Simulation summary

At the DFT-HSE06 level, Ba3GeO5 (I4/mcm) shows a computed Eg^dir of 4.55 eV and a computed E_gap with SO coupling of 4.53 eV.